Simulation summary

| compound | symmetry | method | remark | mean distance from the S site to its 4 nearest neighbours [Å] |
|---|---|---|---|---|
| CdMn₂ZnS₄ (cadmium manganese zinc sulfide) | Pm, #6 | DFT (PBE) | not the ground state | 2.450 |